DFT results

1. Sr₂Au₃AgGa₄ (space group P-4m2), neutral Au vacancy defect (5-fold site), 30 atoms per supercell: r²SCAN mean radial displacement of the defect's first coordination shell (positive outward) -0.165 Å, maximum displacement of a host atom from its unrelaxed position 0.317 Å
2. Ti₂Ir₂CoCuAl₂ (space group P-4m2), neutral Co antisite on the Ir site (site 1 of 2), 32 atoms per supercell: r²SCAN mean radial displacement of the defect's first coordination shell (positive outward) -0.048 Å, maximum displacement of a host atom from its unrelaxed position 0.048 Å
3. La2Pd2Cu (space group Immm), neutral La vacancy, 40-atom cell: r²SCAN mean radial displacement of the defect's first coordination shell (positive outward) -0.076 Å, maximum displacement of a host atom from its unrelaxed position 0.479 Å
4. Nb₃V₂CN₄ (space group P3m1), neutral Nb vacancy defect (site 3 of 3), 40 atoms per supercell: r²SCAN mean radial displacement of the defect's first coordination shell (positive outward) 0.085 Å, maximum displacement of a host atom from its unrelaxed position 0.137 Å
5. MnAu₁₂Cu₃ (space group P4/mmm), neutral Cu antisite on the Au site (site 1 of 5), 32 atoms per supercell: r²SCAN mean radial displacement of the defect's first coordination shell (positive outward) -0.048 Å, maximum displacement of a host atom from its unrelaxed position 0.078 Å
6. Ti₄Co₇Ge₆ (space group Im-3m), neutral Co vacancy defect (4-fold site), 34 atoms per supercell: r²SCAN mean radial displacement of the defect's first coordination shell (positive outward) -0.100 Å, maximum displacement of a host atom from its unrelaxed position 0.101 Å
7. ZrPtSe₂Te₂ (space group P3m1), neutral Zr vacancy defect (next to 3 Se and 3 Te), 36 atoms per supercell: r²SCAN+rVV10 mean radial displacement of the defect's first coordination shell (positive outward) -0.017 Å, maximum displacement of a host atom from its unrelaxed position 0.418 Å
8. Sc₄Au₃Ge (space group R-3m), neutral Sc vacancy defect (14-fold site), 32 atoms per supercell: r²SCAN mean radial displacement of the defect's first coordination shell (positive outward) -0.047 Å, maximum displacement of a host atom from its unrelaxed position 0.675 Å
9. YAg₇Al₅ (space group C2), neutral Ag antisite on the Al site (site 1 of 3), 26 atoms per supercell: r²SCAN mean radial displacement of the defect's first coordination shell (positive outward) 0.037 Å, maximum displacement of a host atom from its unrelaxed position 0.117 Å
10. Pb7Se6Te (space group P-1), neutral Pb vacancy (site 4 of 4), 28-atom cell: r²SCAN mean radial displacement of the defect's first coordination shell (positive outward) 0.053 Å, maximum displacement of a host atom from its unrelaxed position 0.181 Å
11. Ca₂AgIn₈ (space group P4/mmm), neutral In vacancy defect (site 1 of 3), 33 atoms per supercell: r²SCAN mean radial displacement of the defect's first coordination shell (positive outward) -0.047 Å, maximum displacement of a host atom from its unrelaxed position 0.181 Å
12. Ni₂GaS₃ (space group Cc), neutral Ga antisite on the Ni site (site 2 of 2), 36 atoms per supercell: r²SCAN mean radial displacement of the defect's first coordination shell (positive outward) 0.101 Å, maximum displacement of a host atom from its unrelaxed position 0.129 Å